Task: estimate the PET-OMat-S (machine-learned potential) result for GaInNAs (R3m, No. 160) (remark: without LO-TO splitting).
Answer: top zone-centre optical mode 524 cm⁻¹

Task: estimate the r2SCAN+rVV10 result for tin substituting for aluminum (SnAl) (15-fold site) in Al2Fe3Si3 (P-1, No. 2) (site fraction 1/8) (remark: doubtful).
Answer: calculated gap between the highest occupied and lowest unoccupied levels 0.094 eV

Q: What does r2SCAN+rVV10 give for MnCrIr6 (P-6m2)?
A: The formation energy is -0.2 eV atom⁻¹.

Q: What does HSE give for NaLiMgCoF6 (R3)?
A: The bulk modulus B_0 is 75 GPa.

Task: estimate the r²SCAN result for a (110) slab of Al4CoRh5 (~8 Å thick, outermost Al replaced by Ni).
Answer: calculated bandgap energy 0.0 eV

Task: estimate the r²SCAN result for a neutral Se vacancy (next to 3 Li, 2 Mn and 1 Sc) in Li2ScMnSe4 (P2/m) (32-atom cell, from the pure elements).
Answer: formation enthalpy 1.1 eV

Q: What does HSE give for a neutral vacant strontium site (VSr) in AuSrF4 (I4/mcm, No. 140) (periodic cell with 24 atoms)?
A: The electronic DOS in a window of about ±0.4 eV centered on the Fermi energy is 0.440 states/eV per atom.

Task: estimate the LDA result for Ta2NbMoSe8 (Imm2).
Answer: electronic DOS in a window of about ±0.4 eV centered on the Fermi energy 0.621 states/eV per atom